Q: What does HSE06 give for WAlErO6 in P312, no. 149 (remark: 4f levels left out)?
A: The theoretical minimum direct band gap is 4.92 eV.

Q: What does r²SCAN give for Sn4AuK3 in Pmmn, no. 59?
A: The formation enthalpy is -0.4 eV atom⁻¹.

Q: What does r²SCAN+rVV10 give for WGeAs in C2/m, no. 12?
A: The formation enthalpy is 0.0 eV atom⁻¹.

Task: estimate the r²SCAN+rVV10 result for Mg4SrSb2Te2 in R-3m, no. 166.
Answer: formation enthalpy -0.9 eV atom⁻¹

Task: estimate the DD-RSH-CAM with spin-orbit coupling result for ordered In0.5Ga0.5N in Pna2_1, no. 33.
Answer: theoretical DD-RSH-CAM minimum direct gap minus fundamental gap 0.00 eV

When PdH (Fm-3m) is measured, the cohesive energy is 3.29 eV per atom.
Task: estimate the r²SCAN result for zinc-blende PdH.
Answer: crystal density 9.59 g/cc, cohesive energy E_c 3.33 eV atom⁻¹ and density of states at the Fermi level 0.22 per eV per atom

Task: estimate the r²SCAN+D4 result for Ti2O5C2N2 in P-1, no. 2.
Answer: static dielectric constant 23

Q: What does r²SCAN+rVV10 give for TlPb2YTe4 in P2/m?
A: The formation enthalpy is -0.8 eV atom⁻¹.

Task: estimate the Boltzmann equation in PET-MAD (on a structure that the potential relaxed and DFT didn't) result for tetragonal MoBaO4 (temperature: 600).
Answer: isotropic average of the lattice thermal conductivity κ_l at 600 K from MLP-based BTE calculations 1.40 W/m-K, MLIP-BTE lattice thermal conductivity κ_L in the best-conducting direction at 600 K 1.60 W/m-K, lowest principal lattice thermal conductivity (LTC) at 600 K from a phonon BTE calculation with a machine learning potential (MLP) 1.20 W/m-K, ratio of κ_L along the most conductive direction to that along the least conductive at 600 K (Boltzmann transport, ML interatomic potential) 1.32, mean phonon thermal conductivity κ_ph at 600 K for isotopically pure material (Boltzmann transport, machine-learned force field) 1.40 W/m-K and MLIP-BTE average phonon linewidth normalized by frequency at 600 K 5.8 %

Q: What does r²SCAN give for MgNaBN2 in P4/nmm, no. 129?
A: The volume is 15 Å^3/atom.

Q: What does r²SCAN+rVV10 give for SnTlAs in R3m, no. 160?
A: The volume is 29 Å^3/atom.

Task: estimate the r²SCAN result for ZnNaBN2 in I-4m2, no. 119.
Answer: average electron effective mass 0.40 m_e

Task: estimate the r²SCAN+rVV10 result for TaSnCsS5 in P1, no. 1.
Answer: volume 28 Å^3/atom

Q: What does HSE06 give for Cr2Ag2O7 in C2/m, no. 12?
A: The theoretical minimum direct band gap is 2.06 eV.

Q: What does rev-vdW-DF2 give for SbOF3 in P-1, no. 2?
A: The net magnetic moment μ is 0.0 μB per atom.

Q: What does r²SCAN+U give for VMnCs2I6 in Fm-3m, no. 225?
A: The electron DOS mass is 0.16 m_e, the closest approach in energy of the next band to the lowest conduction band in the vicinity of the CBM is 1.34 eV, the lightest principal electron mass is 0.27 m_e, the largest principal value of the conduction-band effective mass tensor is 0.27 m_e, the energy separation to the next conduction band at the CBM is 1.55 eV and the m*_DOS,h is 8.18 m_e.

Q: What does HSE06 give for CsGe2F7 in P2, no. 3?
A: The theoretical minimum direct band gap is 5.71 eV.

Task: estimate the r²SCAN result for AuYO2 in R-3m, no. 166.
Answer: formation enthalpy -2.4 eV atom⁻¹

Q: What does r²SCAN give for Zr5F16 in P4/nnc, no. 126?
A: The net magnetic moment μ is 0.0 μB per atom.

Q: What does GGA-PBEsol give for In2BaCl6 in R-3, no. 148?
A: The theoretical band gap is 3.3 eV.

Task: estimate the Boltzmann equation in PET-OMat, on a structure that the potential relaxed and DFT didn't result for In2Se3 in Cm, no. 8 (temperature: 300).
Answer: relative weight of the Wigner coherence term in κ_lat at 300 K (BTE with an ML interatomic potential) 4 %, MLIP-BTE ratio of four-phonon to total scattering for heat-conducting modes at T = 300 K 25 % and phonon mean free path at which the normalized cumulative κ_L reaches 0.5 (BTE with an MLFF, T = 300 K) 21.8 nm

Q: What does r²SCAN give for In4Hf3 in P4/mbm, no. 127?
A: The current spin polarization (I_maj − I_min)/(I_maj + I_min) is 0.0 %, the minimum plasma frequency over all directions is 2.01 eV, the free-carrier plasma frequency along the direction where it is highest is 2.49 eV, the product of bulk resistivity and electron mean free path is 27.6 10⁻¹⁶ Ω m², the resistivity–mean free path product along the most favorable axis is 23.2 10⁻¹⁶ Ω m² and the ρλ along the worst axis is 30.6 10⁻¹⁶ Ω m².

Task: estimate the r²SCAN result for ordered Na0.25Li0.75I in Pca2_1, no. 29.
Answer: theoretical band gap 4.6 eV

Task: estimate the GGA-PBEsol result for Ru3TaTi2 in P-3m1, no. 164.
Answer: volume 15 Å^3/atom

Q: What does r²SCAN+rVV10 give for BaBe2P2 in I4/mmm?
A: The net magnetic moment μ is 0.0 μB per atom.

Q: What does HSE06 with spin-orbit coupling give for Bi4Sr4NaK3 in P-3m1, no. 164?
A: The minimum direct gap minus fundamental gap from HSE06 with spin-orbit coupling is 0.02 eV and the SOC-induced band gap narrowing (HSE06) is -0.18 eV.

Q: What does r²SCAN+rVV10 give for ordered In0.25Ga0.75Se in R3m, no. 160?
A: The hole effective mass in the heaviest direction is 1.57 m_e, the energy separation between the highest and second-highest valence bands at the VBM k-point is 1.26 eV, the closest approach in energy of the next band to the lowest conduction band in the vicinity of the CBM is 0.25 eV, the closest approach in energy of the top valence band to the next lower band around the VBM is 1.16 eV and the larger of the average electron and hole effective masses is 0.35 m_e.

Task: estimate the r²SCAN result for LaSeF in P63/mmc.
Answer: formation enthalpy -3.4 eV atom⁻¹

Q: What does r²SCAN+rVV10 give for Cu2Pt4Ir3 in P-3m1, no. 164?
A: The integrated solar absorptance A_sol of an optically flat surface is 21 %, the negative of the ratio of the real to the imaginary part of the permittivity at 633 nm is 0.87, the R(633 nm) is 75 %, the luminous transmittance in daylight (10 nm film) is 16 %, the reflectance difference between polarizations at 633 nm is 0 points and the imaginary part of the interband dielectric function averaged over 800–2500 nm is 76.7.

Q: What does r²SCAN with independent particles and HSE06's gap, where absorption reaches 1 per μm give for ZnCsAs in Imma, no. 74 (gap: HSE06, wavelength: 589, thickness: 500)?
A: The threshold energy hν for an absorption coefficient of 1 per micron is 1.76 eV.

Task: estimate the r²SCAN+rVV10 result for AsTe4I in P3m1, no. 156.
Answer: average electron effective mass 0.25 m_e

Task: estimate the r²SCAN result for Tl7Cs in R-3m, no. 166.
Answer: crystal density 9.18 g/cc, cohesive energy E_c 1.93 eV atom⁻¹ and density of states at the Fermi level 0.50 per eV per atom